Simulation summary

formula, system, method, remark, result
gas-phase reaction Cu(dmap)2 + H2 → CuH(dmap) + Hdmap, dmap: 1-dimethylamino-2-propoxo, PBE0-D3(BJ), not checked against measurements, reaction enthalpy at 298 K 115.6 kJ/mol; entropy change of the reaction at 298 K and 1 bar 95 J/(mol K)
gas-phase reaction W(C6H6)2 → W(C6H6) + C6H6, -, PBE0-D3(BJ), not checked against measurements; a ground state's spin is unsure, "reaction enthalpy at 298 K 387.9 kJ/mol; Δ_rS(298 K, 1 bar) 195 J/(mol K)"
gas-phase reaction GeH3Ph → GeH2 + C6H6, -, PBE0-D3(BJ), not checked against measurements, reaction enthalpy at 298 K 141.8 kJ/mol; entropy change of the reaction at 298 K and 1 bar 127 J/(mol K)
the gas-phase reaction CH3N(CH3)CH2CHNCH3 → CH3N(CH3)CH2CHN + CH3, -, ωB97M-V//PBE0-D3(BJ), not checked against measurements, reaction enthalpy at 298 K 311.3 kJ/mol
gas-phase reaction ZrCp(OtBu)3 → ZrCp(OH)(OtBu)2 + Me2C=CH2, -, r2SCAN-D4//PBE0-D3(BJ), not checked against measurements, reaction enthalpy at 298 K 76.0 kJ/mol
gas-phase reaction Pt(MeCp)(CH3)3 → Pt(MeCp)(CH2)(CH3) + CH4, -, CCSD(T)//PBE0-D3(BJ), not checked against measurements, reaction enthalpy at 298 K 77.5 kJ/mol
exchange reaction InCl₃(g) + AlH₃(g) → InHCl₂(g) + AlH₂Cl(g), -, PBE0-D3(BJ)//ωB97X-D3(BJ), not checked against measurements, enthalpy of reaction at 298 K -75.6 kJ/mol
gas-phase silylation MoO2(acac)2 + Si2H6 → MoO2(SiH3)(acac) + SiH3OC(CH3)(CHC(CH3)(O)), acac: acetylacetonate, PBE0-D3(BJ)//ωB97X-D3(BJ), "not checked against measurements; a species has a lower, rearranged form", enthalpy of reaction at 298 K 61.5 kJ/mol
the gas-phase ligand exchange MoO2I2 + Al(CH3)2Cl → MoO2ClI + Al(CH3)2I, -, PW6B95-D3(BJ)//ωB97X-D3(BJ), not checked against measurements, enthalpy of reaction at 298 K 16.4 kJ/mol
gas-phase reaction TaEt5 + H2O → TaEt4(OH) + C2H6, -, ωB97M-V//PBE0-D3(BJ), not checked against measurements, "reaction enthalpy at 298 K -172.0 kJ/mol; ΔG (298 K, 1 bar) -182 kJ/mol; ΔG (500 K, 1 bar) -186 kJ/mol; ΔG (700 K, 1 bar) -189 kJ/mol"
gas-phase reaction SiH3Cl → SiHCl + H2, -, ωB97M-V//PBE0-D3(BJ), not checked against measurements, reaction enthalpy at 298 K 191.5 kJ/mol
gas-phase ligand exchange ScCp2Cl + BH3 → ScHCp2 + BH2Cl, -, PW6B95-D3(BJ)//ωB97X-D3(BJ), not checked against measurements, enthalpy of reaction at 298 K 117.4 kJ/mol
homogeneous gas reaction WF₆ + SiCl₂ → W(SiCl₂F)F₅ (bond insertion), -, r2SCAN-D4//ωB97X-D3(BJ), the same calculation in ωB97M-V missed its lab check on transition metals' reaction enthalpies, enthalpy of reaction at 298 K -117.2 kJ/mol
gas-phase reaction Al(CH3CH(CH3)O)(CH3)2 + cyclo[OSiH2OSiH2] → Al(OSiH2OSiH2OCH(CH3)2)(CH3)2, second reactant: a molecular model of a siloxane ring of two Si; surface modeled: silica, r2SCAN-D4//ωB97X-D3(BJ), "not checked against measurements; the new group bends back onto the metal, which a surface may not allow; the bond is only partly broken in the product", enthalpy of reaction at 298 K -222.5 kJ/mol
gas-phase reaction GaH2(NEtMe) → GaH2(NHMe) + C2H4, -, ωB97M(2)//PBE0-D3(BJ), not checked against measurements, reaction enthalpy at 298 K 80.6 kJ/mol
exchange reaction Al(C₂H₅)₃(g) + AlH₃(g) → AlH(C₂H₅)₂(g) + AlH₂(C₂H₅)(g), -, r2SCAN-D4//ωB97X-D3(BJ), not checked against measurements, enthalpy of reaction at 298 K -0.5 kJ/mol
gas-phase reaction NiBr2 + NH3 → NiBr(NH2) + HBr, -, r2SCAN-D4//PBE0-D3(BJ), not checked against measurements, reaction enthalpy at 298 K 99.2 kJ/mol
gas-phase reaction CHF3 → CF3 + H, -, r2SCAN+rVV10//PBE0-D3(BJ), not checked against measurements, reaction enthalpy at 298 K 419.5 kJ/mol
the gas-phase reaction BCl2(NHtBu) → BCl2(NH2) + Me2C=CH2, -, r2SCAN-D4//PBE0-D3(BJ), not checked against measurements, reaction enthalpy at 298 K 61.0 kJ/mol
gas-phase reaction Ti(N(CH3)2)2Cl2 → Ti(N(CH3)2)Cl2 + N(CH3)2, -, ωB97M-V//PBE0-D3(BJ), "not checked against measurements; unsure, as CCSD(T) disagrees", reaction enthalpy at 298 K 290.4 kJ/mol
gas-phase reaction ZnH(iPr) → Zn + C3H8, -, ωB97M-V//PBE0-D3(BJ), not checked against measurements, "reaction enthalpy at 298 K -56.2 kJ/mol; ΔG (298 K, 1 bar) -87 kJ/mol; ΔG (500 K, 1 bar) -107 kJ/mol; ΔG (700 K, 1 bar) -126 kJ/mol"
exchange reaction MoF₆(g) + AlH₃(g) → MoHF₅(g) + AlH₂F(g), -, PW6B95-D3(BJ)//ωB97X-D3(BJ), not checked against measurements, enthalpy of reaction at 298 K -73.8 kJ/mol
gas-phase ligand exchange SiHCl3 + Al(N(CH3)2)3 → SiCl3N(CH3)2 + AlH(N(CH3)2)2, -, ωB97M-V//ωB97X-D3(BJ), not checked against measurements, enthalpy of reaction at 298 K -1.4 kJ/mol; reaction free energy ΔG at 100 °C and 1 bar -10.7 kJ/mol; reaction free energy ΔG at 200 °C and 1 bar -13.1 kJ/mol; reaction free energy ΔG at 300 °C and 1 bar -15.6 kJ/mol; reaction free energy ΔG at 400 °C and 1 bar -18.0 kJ/mol
the gas-phase reaction SiHMe3 + H2O → SiMe3(OH) + H2, -, PBE0-D3(BJ), -, reaction enthalpy at 298 K -83.0 kJ/mol; entropy change of the reaction at 298 K and 1 bar -19 J/(mol K)
gas-phase reaction B(OtBu)3 + HF → BF(OtBu)2 + tBuOH, -, r2SCAN-D4//PBE0-D3(BJ), not checked against measurements, reaction enthalpy at 298 K -24.2 kJ/mol
the gas-phase oxidative addition Rh(CH2CHCH2)(CO)2 + SiH2Cl2 → RhH(CH2CHCH2)(SiHCl2)(CO)2, -, PW6B95-D3(BJ)//ωB97X-D3(BJ), "the same calculation in ωB97M-V missed its lab check on transition metals' reaction enthalpies; a species has a lower, rearranged form", enthalpy of reaction at 298 K -26.7 kJ/mol
the gas-phase reaction TiCp2Me2 + H2 → TiCpHMe2 + CpH, -, r2SCAN-D4//PBE0-D3(BJ), not checked against measurements, reaction enthalpy at 298 K 167.5 kJ/mol
gas-phase reaction In(acac) + H2O → In(OH) + Hacac, acac: acetylacetonato, r2SCAN-D4//PBE0-D3(BJ), not checked against measurements, reaction enthalpy at 298 K 71.5 kJ/mol
the gas-phase oxidative addition Rh(CH2CHCH2)(CO)2 + H2O → RhH(CH2CHCH2)(OH)(CO)2, -, PBE0-D3(BJ)//ωB97X-D3(BJ), "the same calculation in ωB97M-V missed its lab check on transition metals' reaction enthalpies; a species has a lower, rearranged form", enthalpy of reaction at 298 K 107.4 kJ/mol
the gas-phase reaction LaI3 + NH3 → LaI2(NH2) + HI, -, r2SCAN-D4//PBE0-D3(BJ), not checked against measurements, reaction enthalpy at 298 K 107.2 kJ/mol
gas-phase reaction ZnI2 → ZnI + I, -, CCSD(T)//PBE0-D3(BJ), -, reaction enthalpy at 298 K 314.7 kJ/mol
gas-phase reaction dmbd → CH3C(CH2)CCH2 + CH3, "dmbd: 2,3-dimethylbutadiene", r2SCAN-D4//PBE0-D3(BJ), -, reaction enthalpy at 298 K 342.0 kJ/mol